Calculated properties

* Au2CuBa2 (#12): r²SCAN unscreened plasma frequency 2.83 eV, root-mean-square Fermi velocity 4.00 ×10⁵ m/s, bulk resistivity × electron mean free path 27.6 ×10⁻¹⁶ Ω m², lowest plasma frequency ωp 2.49 eV, max. plasma freq. 3.23 eV, ρ0λ along the best axis 23.2 ×10⁻¹⁶ Ω m²